Calculated properties

formula & system & functional & remark & result \\
\hline
clean Cu(111) surface & reaction [C4H9S]* + Cu(hfac)2 → hfac* + [C4H9S]Cu(hfac) (Cu(hfac)2 = bis(hexafluoroacetylacetonato)copper) at a full inhibitor layer of butanethiol (bound by BuSH → C4H9S* + ½ H2; 6.1 per nm²), less one molecule per cell,, 1.48 nm² cell, gas at 10 Pa & transition-state theory on r²SCAN+rVV10 & not checked against measurements; a surface atom is drawn up, over an unknown barrier; from a constrained structure, not a true saddle; the adsorbed precursor is ionized, so this holds only at about one per cell; with estimated vibrations & Arrhenius activation energy of the reaction from the adsorbed state (250 °C) 2.41 eV; log10 of the prefactor of the reaction from the adsorbed state in s⁻¹ (250 °C) 14.0; log10 of the rate constant of the reaction from the adsorbed state in s⁻¹ (250 °C) -9.2 \\
Si(110), with one H on each top Si atom & reaction Si-H* + RuCp2 → Si-Ru(C5H5)* + CpH (RuCp2 = bis(cyclopentadienyl)ruthenium), 1.25 nm² cell, gas at 10 Pa & transition-state theory on rev-vdW-DF2//r²SCAN+rVV10 & this method missed its lab check on sticking probabilities & Arrhenius activation energy of the reaction from the adsorbed state (250 °C) 2.23 eV; log10 of the rate constant of the reaction from the adsorbed state in s⁻¹ (250 °C) -8.3; log10 of the reverse rate constant in s⁻¹ (250 °C) 11.2; log10 of the reaction probability per collision (250 °C) -21.5 \\